Compound, Method, Speed of sound for longitudinal waves [km/s], Speed of sound (shear) [km/s], Debye temperature [K], measured
orthorhombic iron disilicide, AM05, 8.67, 5.23, 749, "Debye temperature = 630 K (0 K, calorimetric, heat capacity)"
skutterudite iridium triantimonide, vdW-DF2, 4.08, 2.43, 261, "longitudinal speed of sound = 4675 m/s (skutterudite, 298 K, ultrasonic), transverse speed of sound = 2717 m/s (skutterudite, 298 K, ultrasonic), Debye temperature = 303 K (skutterudite)"